First-principles data

Task: estimate the r²SCAN+rVV10 result for K₄La₃PrS₈ (R-3m).
Answer: energy offset between the first and second valence bands 0.00 eV

Task: estimate the r²SCAN+rVV10 result for C<sub>4</sub>H<sub>11</sub>Br<sub>2</sub>N (Pnma, orthorhombic).
Answer: energy offset between the first and second valence bands 0.00 eV

Task: estimate the r²SCAN+rVV10 result for K<sub>2</sub>Mg<sub>3</sub>SiAs<sub>4</sub> (C222, orthorhombic).
Answer: energy offset between the first and second valence bands 0.23 eV

Q: What does r²SCAN+rVV10 give for Rb<sub>3</sub>Sr<sub>2</sub>PaTe<sub>6</sub> (C2/m, monoclinic)?
A: The energy offset between the first and second valence bands is 0.00 eV.

Q: What does r2SCAN give for LiZnPO4·H2O (Pna21)?
A: The energy offset between the first and second valence bands is 0.00 eV.

Q: What does r2SCAN give for Sr2InTaO6 (P21/c)?
A: The energy offset between the first and second valence bands is 0.00 eV.

Q: What does r2SCAN give for Ba2WO3F4 (Cc)?
A: The energy offset between the first and second valence bands is 0.00 eV.

Q: What does r²SCAN+rVV10 give for KLiCu<sub>2</sub>Cl<sub>4</sub> (I222, orthorhombic)?
A: The energy offset between the first and second valence bands is 1.03 eV.

Task: estimate the r²SCAN+rVV10 result for C<sub>14</sub>H<sub>10</sub>N<sub>2</sub>O<sub>4</sub>S (P-1, triclinic).
Answer: energy offset between the first and second valence bands 0.23 eV

Task: estimate the r2SCAN result for RbK2Mg3H9 (R-3m).
Answer: energy offset between the first and second valence bands 0.53 eV

Task: estimate the r²SCAN+rVV10 result for CsSnBi (P6<sub>3</sub>mc, hexagonal).
Answer: energy offset between the first and second valence bands 0.62 eV

Q: What does r2SCAN give for K<sub>3</sub>CoRh<sub>2</sub>Se<sub>6</sub> (C2/m, monoclinic)?
A: The energy offset between the first and second valence bands is 0.00 eV.

Q: What does r²SCAN+rVV10 give for Bi<sub>14</sub>PdBr<sub>16</sub> (P-1, triclinic)?
A: The energy offset between the first and second valence bands is 0.06 eV.

Q: What does r2SCAN give for β-LiErO<sub>2</sub>?
A: The energy offset between the first and second valence bands is 0.00 eV.

Task: estimate the r2SCAN result for CuSc5Se8 (F-43m).
Answer: energy offset between the first and second valence bands 0.00 eV

Q: What does r2SCAN give for Pb<sub>2</sub>OBrF (Cmme, orthorhombic)?
A: The energy offset between the first and second valence bands is 0.00 eV.

Q: What does r²SCAN+rVV10 give for NaPdPaTe<sub>3</sub> (Cmcm, orthorhombic)?
A: The energy offset between the first and second valence bands is 0.07 eV.

Task: estimate the r2SCAN result for Rb<sub>3</sub>GeF<sub>7</sub> (R-3m, rhombohedral).
Answer: energy offset between the first and second valence bands 0.00 eV

Q: What does r²SCAN+rVV10 give for BeSb<sub>2</sub> (C2/c, monoclinic)?
A: The energy offset between the first and second valence bands is 0.00 eV.

Q: What does r²SCAN+rVV10 give for PbAl<sub>2</sub>Se<sub>2</sub>S<sub>2</sub> (Cccm, orthorhombic)?
A: The energy offset between the first and second valence bands is 0.10 eV.

Task: estimate the r2SCAN result for TbDyO<sub>2</sub>(CN<sub>2</sub>) (P3m1, trigonal).
Answer: energy offset between the first and second valence bands 0.00 eV

Q: What does r²SCAN+rVV10 give for CsPaOBr4 (C2/m)?
A: The energy offset between the first and second valence bands is 0.06 eV.

Q: What does r²SCAN+rVV10 give for C<sub>16</sub>H<sub>18</sub>BrNO<sub>4</sub> (P2<sub>1</sub>, monoclinic)?
A: The energy offset between the first and second valence bands is 0.01 eV.

Task: estimate the r2SCAN result for SrYCuS<sub>3</sub> (Cmcm, orthorhombic).
Answer: energy offset between the first and second valence bands 0.01 eV

Task: estimate the r²SCAN+rVV10 result for C<sub>6</sub>H<sub>12</sub>N<sub>2</sub>S<sub>2</sub> (P2<sub>1</sub>/c, monoclinic).
Answer: energy offset between the first and second valence bands 0.12 eV

Q: What does r2SCAN give for La<sub>2</sub>GeO<sub>4</sub>(CO<sub>3</sub>) (P-1, triclinic)?
A: The energy offset between the first and second valence bands is 0.09 eV.

Q: What does r²SCAN+rVV10 give for La<sub>2</sub>PbAt<sub>2</sub> (P-3m1, trigonal)?
A: The energy offset between the first and second valence bands is 0.00 eV.

Task: estimate the r²SCAN+rVV10 result for Cs<sub>4</sub>Pm<sub>3</sub>BiS<sub>8</sub> (R-3m, rhombohedral).
Answer: energy offset between the first and second valence bands 0.27 eV

Task: estimate the r²SCAN+rVV10 result for SrCaMg2Cl8 (P2/m).
Answer: energy offset between the first and second valence bands 0.00 eV

Task: estimate the r²SCAN+rVV10 result for C<sub>6</sub>H<sub>8</sub>N<sub>2</sub>O<sub>4</sub>S (P2<sub>1</sub>/m, monoclinic).
Answer: energy offset between the first and second valence bands 0.16 eV

Task: estimate the r²SCAN+rVV10 result for SbOCl (C2/m, monoclinic).
Answer: energy offset between the first and second valence bands 1.15 eV

Q: What does r2SCAN give for RbSbO(OH)<sub>4</sub> (P-1, triclinic)?
A: The energy offset between the first and second valence bands is 0.00 eV.